Computed values

- Fr2NaAcI6 [Fm-3m]: r²SCAN+rVV10 average Bader volume per Fr atom 51.8 Å³, average Bader volume per Na atom 9.3 Å³, average Bader volume per Ac atom 25.9 Å³, average Bader volume per I atom 57.9 Å³
- FeMgO3 [Pnma]: r²SCAN+U average Bader volume per Mg atom 4.8 Å³, average Bader volume per Fe atom 6.7 Å³, average Bader volume per O atom 12.0 Å³
- Hf4Se5S [C2/m]: r2SCAN meta-GGA average Bader volume per Hf atom 13.5 Å³, average Bader volume per Se atom 29.3 Å³, average Bader volume per S atom 20.9 Å³
- K4AgPu3Se8 [R-3m]: r²SCAN+rVV10 average Bader volume per K atom 21.3 Å³, average Bader volume per Ag atom 20.5 Å³, average Bader volume per Pu atom 20.7 Å³, average Bader volume per Se atom 36.6 Å³
- IrCr3Hf2 [P63/mmc]: r2SCAN meta-GGA average Bader volume per Hf atom 14.5 Å³, average Bader volume per Cr atom 13.9 Å³, average Bader volume per Ir atom 24.0 Å³
- Pd6Ba2SiB [R-3m]: r2SCAN meta-GGA average Bader volume per Ba atom 23.7 Å³, average Bader volume per Pd atom 20.0 Å³, average Bader volume per Si atom 15.8 Å³, average Bader volume per B atom 7.9 Å³
- Ga3PtPd2Mg3 [P-62m]: r2SCAN meta-GGA average Bader volume per Mg atom 6.2 Å³, average Bader volume per Pd atom 28.4 Å³, average Bader volume per Pt atom 26.7 Å³, average Bader volume per Ga atom 16.8 Å³
- C9H12O8Zn [P-1]: r²SCAN+rVV10 average Bader volume per Zn atom 9.9 Å³, average Bader volume per H atom 4.1 Å³, average Bader volume per C atom 8.6 Å³, average Bader volume per O atom 16.3 Å³
- InZn5Sc6 [Immm]: r2SCAN meta-GGA average Bader volume per Sc atom 12.5 Å³, average Bader volume per Zn atom 24.8 Å³, average Bader volume per In atom 30.5 Å³
- InTl3K2I6 [C2/m]: r²SCAN+rVV10 average Bader volume per K atom 22.6 Å³, average Bader volume per Tl atom 34.1 Å³, average Bader volume per In atom 32.8 Å³, average Bader volume per I atom 54.4 Å³
- Zr2ScYP4 [P2/m]: r2SCAN meta-GGA average Bader volume per Y atom 14.2 Å³, average Bader volume per Sc atom 10.9 Å³, average Bader volume per Zr atom 13.7 Å³, average Bader volume per P atom 26.0 Å³
- CsNpO4 [P4/mmm]: r2SCAN meta-GGA average Bader volume per Cs atom 36.1 Å³, average Bader volume per Np atom 13.4 Å³, average Bader volume per O atom 16.2 Å³